Calculated properties

[r2SCAN] PrMgGa in P-62m, No. 189: optical absorption per unit volume of a small spherical particle in water between 400 and 700 nm = 16 μm²/μm³, optical absorption per unit volume of a small spherical particle in water between 700 and 1350 nm = 3.6 μm²/μm³
[r²SCAN+rVV10] Tl2AgCuS2 in Ibam, No. 72: hole effective mass along [100] = 0.35 m_e, hole mass parallel to the c-axis = 1.3 m_e, mh* along b = 3.8 m_e
[r2SCAN] TiMnRu2 in P4/mmm, No. 123: optical absorption per unit volume of a small spherical particle in water between 400 and 700 nm = 7.1 μm²/μm³, optical absorption per unit volume of a small spherical particle in water between 700 and 1350 nm = 4.2 μm²/μm³
[r²SCAN+U] CsTl2NpBr6 in P21/c: Np atomic magnetic moment μ(Np) = 3.78 μ_B
[r2SCAN] CaLaSn2 in Amm2, No. 38: interband part of Im ε(ω) at a photon energy of 3 eV = 17, interband part of Im ε(ω) at a photon energy of 5 eV = 8.0
[r2SCAN] Co9Si4B2 in I-42m, No. 121: mean atomic volume = 9.9 Å3/atom
[r²SCAN+rVV10] TiTeS in P3m1: principal EFG component Vzz at the S site = 0.25 ×10²¹ V/m², asymmetry parameter of the electric field gradient at S = 0.00, unsigned quadrupole coupling constant (QCC) of S = 0.414 MHz, maximum sulfur nuclear quadrupole resonance (NQR) frequency = 0.207 MHz
[r²SCAN+rVV10] KPbP in P63mc, No. 186: principal EFG component Vzz at the K site = -0.57 ×10²¹ V/m², asymmetry parameter of the electric field gradient at K = 0.00, unsigned quadrupole coupling constant (QCC) of K = 0.828 MHz, maximum potassium nuclear quadrupole resonance (NQR) frequency = 0.414 MHz, principal EFG component Vzz at the Pb site = -27.4 ×10²¹ V/m², asymmetry parameter of the electric field gradient at Pb = 0.00